{"compound": "RhCu₅", "space_group": "P4/mmm", "method": "AM05", "remark": "doubtful: it includes the strain energy of another functional's geometry", "energy relative to the C2/m structure [meV/atom]": 16.18}
{"compound": "In₄TeS₃", "space_group": "C2/m", "system": "Cm ordering, 50% unlike pairs", "method": "PBEsol", "remark": "doubtful: it relaxed to a cell whose proportions differ from the given one's by over 8%", "mean electron mass [electron masses]": 0.30}
{"compound": "CsNaBr₂", "space_group": "P4/nmm", "method": "HSE06", "computed band gap [eV]": 5.06}
{"compound": "Nb₃Ag", "space_group": "Pm3̄n", "method": "PET-OMat-S (machine-learned potential)", "shear modulus (Hill average) [GPa]": 30.96, "Young's modulus (Hill average) [GPa]": 86.99, "elastic constant C11 [GPa]": 264.0, "elastic constant C12 [GPa]": 96.28, "elastic constant C44 [GPa]": 13.48, "Poisson's ratio (Hill average)": 0.405}
{"compound": "TiRuPt₂Si₅", "space_group": "P3m1", "system": "+1.5% uniaxial deformation along [0001]", "method": "HLE17", "density of states within about 0.2 eV of the Fermi level [states/eV per atom]": 0.396}
{"compound": "Hg₂SeTe", "space_group": "R3m", "method": "r²SCAN", "elastic constant C44 [GPa]": 11.77, "Poisson's ratio (Hill average)": 0.363, "longitudinal speed of sound in a polycrystal [km/s]": 2.836, "transverse speed of sound in a polycrystal [km/s]": 1.316, "elastic Debye temperature [K]": 138.2}
{"compound": "Hf3Fe2Ni", "space_group": "I4/mmm", "system": "I4/mmm order with 67% unlike pairs", "method": "r²SCAN", "energy of formation [eV per atom]": -0.18}
{"compound": "α-MoB", "system": "-4.5% uniaxial deformation along [001]", "method": "r2SCAN+D3(BJ)", "computed band gap [eV]": 0.00, "experiment": "unstrained MoB (α, I41/amd): band gap = 0 eV (metallic, no gap)"}